{"formula": "amorphous SiO2 with 4.1 OH/nm²", "case": "band of the O-H stretch of hydrogen-bonded OH bonded to Si (one mode per cell) at the reacting site before the step O-H* + O-HfI3* → (O)2HfI2* + HI (earlier: HfI4 binds at O-H and loses I as HI), 1.5 nm² cell", "xc": "PBEsol", "remark": "not checked against measurements; one small patch, and a learned potential made the glass; rough, from few k-points", "in-plane infrared intensity Ix + Iy per cell [km/mol]": 1700}